Calculated properties

We ran r²SCAN shifted to the HSE06 gap on Li2VPN4 (I-4) and found that its photon energy at which the direct absorption coefficient reaches 1 μm⁻¹ is 3.32 eV, its theoretical onset–gap separation (E_onset − E_gap) is 0.39 eV, its photon energy at which the direct absorption coefficient reaches 10 μm⁻¹ is 3.78 eV, its optical absorption coefficient for vertical transitions at a wavelength of 589 nm is 0.00 per μm and its ideal PCE at 0.5 μm absorber thickness (direct transitions only) is 1.9 %.
When La3Co2Ni4 (C2/m) is calculated with r2SCAN meta-GGA, the Ni 3d orbital occupancy per atom is 8.8 and the occupied Ni 3d band centre relative to EF is -1.98 eV.
When Sr3PtGa3Ge2 (P-62m) is calculated with r2SCAN meta-GGA, the CIELAB lightness is 80, the colour parameter a* is -1, the yellowness (b*) is 7 and the C* is 7.
We ran r²SCAN shifted to the HSE06 gap on Sr2CuUO6 (C2/m) and found that its refractive index extrapolated to infinite wavelength is 2.07, its high-frequency relative permittivity is 4.30, its refractive index at 589 nm is 2.14, its Δn (long-wavelength limit) is 0.105, its refractive-index anisotropy at 589 nm is 0.143 and its Abbe number (νd) is 19.
When GaF3 (gallium(III) fluoride) (R-3c) is calculated with r2SCAN meta-GGA, the K/μ is 0.86, the longitudinal speed of sound is 4.93 km/s, the transverse sound velocity is 3.33 km/s, the average speed of sound is 3.64 km/s, the Debye temperature is 480 K and the minimum lattice thermal conductivity is 1.3 W/m-K.
When MoFeP (P2_1/m) is calculated with r2SCAN meta-GGA, the shortest Fe–P bond length is 2.18 Å and the shortest Mo–P bond length is 2.38 Å.
When V2Mn (I4/mmm) is calculated with r2SCAN meta-GGA, the V 3d orbital occupancy per atom is 4.0, the occupied V 3d band centre relative to EF is -1.79 eV, the Mn 3d orbital occupancy per atom is 5.9 and the occupied Mn 3d band centre relative to EF is -2.02 eV.
We ran r2SCAN meta-GGA on TaMn2Fe5 (I4/mmm) and found that its net magnetization is 0.00 μB/atom.
When K3MoO(SH)S3 (Pmn21) is calculated with r²SCAN+rVV10, the theoretical minimum vertical gap between the valence and conduction bands is 2.11 eV.
When MnGa2Br8 (C2/m) is calculated with r²SCAN+U+rVV10, the VBM-referenced center of mass of the occupied Br 4p partial DOS is -1.70 eV.
We ran r2SCAN meta-GGA on LaPd (Cmcm) and found that its real part of the dielectric function at 633 nm is -0.49 and its imaginary relative permittivity (2nk) at 633 nm is 16.
We ran r²SCAN+rVV10 on C13H14Br2Ti (C2/c) and found that its DOS effective mass md* of the conduction band is 11 m_e, its Nc at 300 K is 9.4e+20 per cm³, its E_CB2 − E_CB1 is 0.00 eV, its mh is 4.3 m_e, its effective hole mass for density of states calculations is 4.8 m_e and its effective density of states for holes at T = 300 K is 2.7e+20 per cm³.
We ran r2SCAN meta-GGA on LiBiGe2O6 (C2/c) and found that its E above hull is 63 meV per atom, its atomization energy per atom is 4.61 eV per atom, its theoretical density is 5.53 g cm⁻³ and its E_form (SOC) is -1.694 eV per atom.
We ran r2SCAN meta-GGA on Nb2Rh9Zn (P4/mmm) and found that its bare intraband plasma frequency ħω_p is 5.02 eV, its lowest of the three principal unscreened plasma energies is 4.10 eV, its first (lowest) plasmon energy is 9.96 eV, its plasmonic figure of merit −ε′/ε″ at 633 nm is 0.06, its total solar absorptance of an opaque surface is 32 % and its fraction of daylight transmitted by a 10-nm-thick film is 11 %.
We ran r2SCAN meta-GGA on SrNiPdGa2 (I-4m2) and found that its modulus of rigidity is 17.3 GPa, its E is 47.9 GPa, its Poisson's ratio is 0.38, its theoretical density is 6.78 g cm⁻³, its bulk modulus under hydrostatic loading is 67.4 GPa and its elastic anisotropy (universal index) is 3.0.
When C4H16B2N2 (P-1) is calculated with r²SCAN+rVV10, the enthalpy of formation is -0.22 eV per atom.